compound, space group, functional, volume [Å³/atom]
Zr2ZnAl, I4/mmm, PBEsol, 18
BeS, P42/mnm, LDA, 15
VTiCN, I41md, mBEEF, 9
Sr2Ca4GeO8, I4/mmm, PBEsol, 15